Crystal & System & Theory & Remark & Result \\
\hline
amorphous SiO$_{2}$ surface bearing 4.1 OH groups per nm² & H2O adsorbed on a full inhibitor layer of benzotriazole (bound by benzotriazole + OH* → C6H4N3* + H2O; 2.1 per nm²), 1.45 nm² of surface per supercell & transition-state theory on ωB97M-V//r2SCAN+rVV10 & r2SCAN+rVV10 missed its lab check on layers' densities and losses; one patch of a glass that a learned potential made; the slab has a lower form & Arrhenius activation energy E$_{a}$,des for desorption of the intact molecule, T = 250 °C 0.57 eV; log10 of the molecular desorption rate constant in s⁻¹ at 150 °C 9.8; log10 of the molecular desorption rate constant in s⁻¹ at 250 °C 11.1; log10 of the molecular desorption rate constant in s⁻¹ at 350 °C 12.0; log10 of the molecular desorption rate constant in s⁻¹ at 450 °C 12.6 \\
amorphous Si$_{3}$N$_{4}$ surface bearing 4.3 fluorine atoms and 4.3 NH groups per square nanometer & etch step (*N)2SiF2 + CHF3(g) → (*N)SiF3 + *N(CHF2) (CHF3 breaking the Si-N back bond; once the site has reacted with 1 HF), Si site with initial bond lengths Si-F 1.58, 1.58 Å and Si-N 1.72, 1.74 Å, breaking the 1.72 Å bond, 1.16 nm² cell & HSE06-D3(BJ)//r2SCAN+rVV10 & its edge-sharing tetrahedra may be unusually reactive; one patch of a glass that a learned potential made; one site of one small amorphous model; the surface is metastable, as it has a lower form & calculated thin-slab energy gap with the products still on the surface, taking surface states into account 5.06 eV \\
interstitial oxygen in amorphous InGaZnO$_{4}$ quenched at 270 K/ps & at a site where it rests at charge 0 as a peroxide ion, with O bonded to Zn at 2.00 Å, In at 2.07 Å, Ga at 2.30 Å, and O bonded to Ga at 1.95 Å, In at 2.31 Å, In at 2.56 Å & HSE & a learned potential made the glass; not checked against measurements, and a related check on crystals missed; the RPA puts such levels lower in energy; one site in one model; includes a lasting rearrangement of the glass & (0/2-) transition level below the conduction band 1.03 eV \\
monoclinic HfO2(010) between W(110) electrodes & Hf atom (bonded to 5 O at 2.03 to 2.49 Å and 1 W at 3.23 Å; 2.7 Å into the monoclinic HfO2(010) from the electrode's outer plane) in a stack & r²SCAN & one small model of the interface & q$_{Bader}$(Hf) in the ground state 2.33 e; number of extra electrons on the core-ionised atom in bands within approximately 1 eV of the Fermi level 0.51 \\